First-principles data

formula	symmetry	system	theory	remark	highest optical phonon frequency at Γ [cm⁻¹]
NiNbTi₂	P4/mmm	-	DFT (PBEsol)	without LO-TO splitting	264
PbCd₅SSe₅	R3	lattice fixed to that of Cd₅HgSSe₅	r2SCAN meta-GGA	doubtful: a control may not isolate what it is meant to, or may not be quite as described; without LO-TO splitting	271
Sr₄GeTe₅	I4/mmm	lattice fixed to that of Sr₄SnTe₅	r2SCAN meta-GGA	without LO-TO splitting	149
PtRbO₆I	P312	lattice fixed to that of KPtO₆I	DFT (PBEsol)	without LO-TO splitting	662
BaVNiP2	I-4m2	+0.8% biaxial strain in the (110) plane	SevenNet-0 (machine-learned potential)	without LO-TO splitting	319
GeSi₅N₈	F-43m	at 6 gigapascals	DFT (PBEsol)	without LO-TO splitting	988
HgMg4Se4Te	Imm2	-	r2SCAN meta-GGA	without LO-TO splitting	313
Hf₃As₄	I-43d	-	DFT (PBEsol)	without LO-TO splitting	220